First-principles data

Compound, System, Functional, Remark, Formation energy at the electrode's Fermi level (against H2 molecules) [eV]
TiN(001)/a-HfO2/TiN(001) stack with 5.2 excess O nm⁻² and an interstitial H, "N = 8.6×10¹³ cm⁻², inside the electrode at 3.2 Å from interface 1", PBEsol, one site in one model; not checked against measurements, 2.06